Computed values

We ran HSE06 on a Si vacancy near the Si3N4/Si(111) interface (at a depth of 1.7 Å in the Si from interface 1, site bound to 4 Si, Fermi energy at the Si valence band edge, Si as reference state) (remark: one site in one model; not checked against measurements) and found that its E_form(q = -1) is 4.34 eV and its E_form(q = -2) is 5.51 eV.

We ran ωB97M-V/SMD//B3LYP-D4 on the aqueous cleavage of the Al-O bond of Al(OH)2(H2O)-OSi(OH)3 (a cluster model of a silicate of Al) by HF with H3O⁺ (3 further explicit waters, etchant at 1 mol/L, its parts already together, a path on which the metal first binds the new group) (remark: this method missed its lab check; the change with temperature is unreliable; the metal has fewer neighbors than in many solids, so may react far more easily than its film; the metal may hold too few waters; ωB97M-V's barriers on metals are below measured ones; forms with a further bridge, which can be much lower, were left out) and found that its maximum Gibbs energy rise from the reactants or any minimum to a later transition state at 80 °C is 67.7 kJ mol⁻¹ and its log10 of the Eyring rate constant per bond (s⁻¹) at 80 °C and 1 M preassociated etchant is 2.8.

When cleavage on the (001) plane of ZrSi2 (Cmcm) (C49 structure, axes c < a < b) is calculated with r²SCAN (remark: this method missed its lab check; leaves out plastic flow and lattice trapping), the Griffith fracture toughness K_Ic (min. over crack front orientations) is 0.90 MPa m^0.5 and the highest mode-I Griffith critical stress intensity K_G among all crack-front directions is 0.93 MPa m^0.5.

We ran r²SCAN ΔSCF on r²SCAN+rVV10 geometries on a surface Si atom (bonded to 2 Si and Ge, and to Si of the adsorbate; 0.5 Å below the adsorbate-free surface's top heavy atom) beside reacted Si2H6 (split into SiH3 (on Si) and SiH3 (on Ge)) on clean, dimerized Si0.5Ge0.5(100) with p(2x2) dimer buckling (adsorbed at an areal density of 0.82/nm²) (remark: its lab check passed, but had no case like this; one random arrangement of the alloy; other products may be lower) and found that its Si 2p3/2 BE (vs. E_vac of the adsorbate-free surface, one-point calibration to experiment) is 104.08 eV, its Si 2p3/2 BE shift from the substrate signal is -0.13 eV, its initial-state part of BE(Si 2p3/2) − BE(substrate Si 2p3/2) is -0.29 eV and its Si 2p3/2 final-state shift vs. the substrate line is 0.16 eV.

When the decomposition of HCHO* to CH2* + O* on the (110) surface of molybdenum precovered with ethylbenzene at 1.7 molecules per square nanometer (1.75 nm² cell, PhEt: ethylbenzene) is calculated with harmonic transition-state theory on r²SCAN+rVV10//rev-vdW-DF2 (remark: the same calculation in rev-vdW-DF2 missed its lab check on clean surfaces' barriers; the search may have missed a lower arrangement of the layer), the lg(k_fwd/s⁻¹) at 200 °C is 8.6, the lg(k_fwd/s⁻¹) at 300 °C is 9.4, the lg(k_fwd/s⁻¹) at 400 °C is 10.0 and the log10 k_b (s⁻¹ per site, unit coverages) at 300 °C is -7.0.

When the band of the symmetric N-H stretch of NH2 bonded to two Hf (one mode per cell) at the reacting site before the step N-H* + SiMe3(NMe2) → N-SiMe3* + HNMe2 on aminated m-HfO2(001) carrying 3.8 μ2-NH2 and 3.8 μ2-OH per nm² (1.1 nm² supercell) is calculated with PBEsol (remark: such values missed their lab check in r2SCAN+rVV10), the vibrational frequency in the harmonic approximation is 3397 cm⁻¹.

When the etch step (*Si)3Si(OH) + HBr(g) → (*Si)3SiBr + H2O(g) (HBr replacing OH) on OH-Si(111) (every atop Si site bearing one OH) (1.15 nm² supercell) is calculated with r²SCAN+rVV10 (remark: this method missed its lab check on barriers; a higher saddle may lie on the way; the saddle covers only a later part of the step), the E(TS) − E(adsorbed reactants) is 0.58 eV.

When Y_Zr in zircon-type ZrSiO4 (charge 0, spin 1/2, about C1 symmetry, nucleus: O with 1 Si at 1.66 Å and 2 Zr at 2.22 to 2.29 Å, 2.32 Å from the atom with the most spin) is calculated with PBEsol on HSE06 geometries (remark: the defect's images may have set the spin's place), the isotropic ¹⁷O hyperfine constant A_iso is -28.6 MHz, the anisotropic ¹⁷O hyperfine coupling constant b (A∥ = a + 2b) is -44.7 MHz and the integrated spin magnetization in the atom's Voronoi volume is 0.284 electrons.

We ran optB88-vdW//rev-vdW-DF2 on C2H2_ads on iridium (100) (remark: the same calculation in rev-vdW-DF2 missed its lab check) and found that its surface binding energy of the adsorbate, E_b (negative if bound) is -3.55 eV and its ΔE_f [CH4(g)/H2(g) reference] is 0.88 eV.

We ran PBE0-D3(BJ)//ωB97X-D3(BJ) on the gas-phase ligand exchange MoO2F2 + TiCl4 → MoO2ClF + TiCl3F (remark: not checked against measurements) and found that its enthalpy of reaction at 298 K is -24.4 kJ mol⁻¹.

We ran rev-vdW-DF2 on N(CH3)2 adsorbed on Al-terminated D023-ZrAl3(110) and found that its shortest N–Al bond length between adsorbate and surface is 2.01 Å, its intramolecular C–H bond length of the adsorbed species is 1.10 Å and its intramolecular C–N bond length of the adsorbed species is 1.49 Å.

When CdTe (F-43m) with Cl on 3.12% of the Te sites (4.5×10²⁰ cm⁻³) (periodic array of neutral dopants, at the undoped r2SCAN+rVV10 lattice, no spin-orbit coupling) is calculated with r²SCAN (remark: the same calculation in HSE06 missed its lab check), the Burstein–Moss shift of the undoped host at the same electron concentration in the rigid-band approximation is 1.109 eV, the optical effective mass for the same electron doping modeled by a rigid Fermi-level shift in the undoped host is 0.360 m₀ and the unscreened Drude plasma frequency of the pure host with equivalent rigid-band electron doping is 1.31 eV.

We ran r²SCAN on an O atom (bonded to 1 In, 1 Ga and 1 Zn; 2.81 Å from the defect) at interstitial H (charge -1; as H on metal; nearest metals Ga at 1.6 Å, In at 2.1 Å, In at 2.9 Å, Zn at 3.4 Å and Ga at 3.7 Å) in In-Ga-Zn oxide (amorphous, 2:1:3 metal atomic ratio) (remark: such values missed their lab check; a learned potential made the glass; usually not the lowest form at this charge; includes a lasting rearrangement of the glass) and found that its NQCC C_Q for ¹⁷O is 4.79 MHz and its electric field gradient asymmetry parameter is 0.57.

When the gas-phase ligand-exchange reaction Cu(acac)2 + SiCl4 → Cu(acac)Cl + SiCl3OC(CH3)(CHC(CH3)(O)) (acac: acetylacetonate) is calculated with ωB97M-V//ωB97X-D3(BJ) (remark: not checked against measurements), the doublet-path TS enthalpy at 298 K, elementary step 1 of 2, from separated reactants is 37.7 kJ mol⁻¹.

We ran HSE06 on r²SCAN geometries on a Zn atom (bonded to 4 O at 1.96 to 2.07 Å) in In-Ga-Zn oxide (amorphous, 1:3:6 metal atomic ratio) (no defects, quench #6) (remark: such values missed their lab check; a learned potential made the glass; the sign means little, as η is near 1) and found that its ⁶⁷Zn NMR quadrupolar coupling parameter C_Q is -17.1 MHz.

We ran r²SCAN with a full core hole on an O atom (neighbours Ga at 1.84 Å (which has 4 O), Zn at 2.03 Å (4 O), In at 2.07 Å (5 O)) in In-Ga-Zn oxide (amorphous, 1:4:1 metal atomic ratio) (pristine, quenched model 6, 1 eV broadening, energies calibrated against the measured ZnO peak) (remark: not checked against measurements; a learned potential made the glass) and found that its cross section at the 1st of 4 maxima in the O K-edge NEXAFS spectrum is 0.96 Mb, its O K-edge XAS peak cross-section (peak 2 of 4) is 0.84 Mb, its O K-edge absorption cross section at the 3rd of 4 peaks is 0.78 Mb and its photoabsorption cross-section σ at O K-edge peak 4 of 4 is 0.34 Mb.